DFT results

| Compound | Case | Method | Remark | tr(ε∞)/3 |
|---|---|---|---|---|
| HfO2 (Pca2₁) doped with Si at 3.12% of the cation sublattice | stress-free, Hf31SiO64 SQS supercell, one configuration | r²SCAN+rVV10 | not checked against measurements | 4.69 |